Simulation summary

Within DD-r2SCAN, the point defect Sn<sub>Zn</sub> in zinc-blende ZnS (total magnetic moment 1 μB for q = +1 and 0 μB for q = 0) (remark: such values missed their lab check) is found to have a relaxation energy (charge +1, from the geometry of charge 0) of 0.64 eV, a Huang Rhys factor (charge +1, from the geometry of charge 0) of 49, an effective phonon energy (charge +1, along the +1/0 configuration coordinate) of 12 meV, a relaxation energy (charge 0, from the geometry of charge +1) of 0.63 eV, a Huang Rhys factor (charge 0, from the geometry of charge +1) of 41 and an effective phonon energy (charge 0, along the +1/0 configuration coordinate) of 14 meV.